DFT results

At the HSE06@PBE level, the (010) face of barium diselenide [C2/c] (t<sub>film</sub> = 12.0 Å) shows a calculated min. direct gap of 1.592 eV. According to MS2, a sheet of PbCdI4 [P2/m] (1 layer) has a calculated min. direct gap of 2.822 eV.